| Crystal | System | Method | Remark | Result |
|---|---|---|---|---|
| Mo(110), with half a layer of O in threefold hollows (2×1) | O atom (in C5H7O2; bonded to C, and to 3 Mo of the surface; one of 2 alike) of reacted acetylacetone (enol) (split into C5H7O2 (on Mo) and H (on Mo)), coverage 0.89 per nm² | RPBE ΔSCF on r²SCAN+rVV10 geometries | its lab check passed, but had no case like this; other products may be lower | oxygen 1s electron binding energy below the Fermi level after calibration against a single experimental peak 532.24 eV |
| interstitial molecular N₂ in amorphous In₂O₃ | void-adjacent site, q = 0 geometry: N₂ molecule, no metal bond on one N, d(N–In) = 2.58 Å for the other, EF = E_CBM, referenced to gas-phase N₂ | HSE06 | a learned potential made the glass; not checked against measurements; without dispersion; one site in one model; includes a lasting rearrangement of the glass | defect formation energy, q = 0 1.62 eV |